DFT results

With r2SCAN+rVV10, we obtain for a Nb atom occupying a Mo lattice site (15-fold site) in Mo3NiB3 [#63] (1 in 18) an energy of substitution of -0.67 eV.
With r2SCAN+rVV10, we obtain for a Fe atom occupying a Mo lattice site (next to 7 Mo, 6 Nb and 1 V) in NbVMo3 [#15] (1 in 18) a density of electronic states g(E) within roughly 0.4 eV on either side of the Fermi level of 0.600 states/eV per atom.